hydroxylated monoclinic HfO2(001) surface (7.6 bridging OH/nm²), surface O atom (bonded to H and Hf, and to Hf of the adsorbate; 0.8 Å above the adsorbate-free surface's top heavy atom) beside the adsorbed product of the step O-H* + (O)2Hf(NEtMe)2* → (O)3Hf(NEtMe)* + HNEtMe (earlier: Hf(NEtMe)4 binds at O-H and loses NEtMe as HNEtMe, then the grafted group loses NEtMe as HNEtMe to another O-H), θ = 0.95 nm⁻² / HSE06 ΔSCF on r2SCAN+rVV10 geometries (remark: its lab check passed, but had no case like this; the product may have lower forms) / E_B(O 1s) (adsorbate-free surface E_vac = 0, calibrated to one experimental line): 537.07 eV / O 1s binding energy shift relative to the substrate peak: 1.75 eV